Calculated properties

Within r2SCAN, orthorhombic intermetallic BaPtZn4 [No. 51] is found to have a barium 5p occupation number per atom of 6.0, a Ba 5p-band center vs. EF (occupied states) of -13.84 eV, a platinum 5d occupation number per atom of 9.4, a Pt 5d-band center vs. EF (occupied states) of -3.52 eV, a zinc 3d occupation number per atom of 10 and a Zn 3d-band center vs. EF (occupied states) of -7.40 eV.

monoclinic bismuth gallium aluminum oxide (BiGa2AlO6) [No. 15] was studied in r²SCAN shifted to the HSE06 gap, where its photon energy at which the direct absorption coefficient reaches 1 μm⁻¹ equals 4.82 eV, its calculated absorption onset relative to the band gap equals 0.58 eV, its photon energy at which the direct absorption coefficient reaches 10 μm⁻¹ equals 5.02 eV, its 589 nm absorption coefficient due to k-conserving transitions equals 0.00 per μm and its ideal solar cell efficiency η (thickness L = 0.5 μm, direct absorption) equals 0.0 %.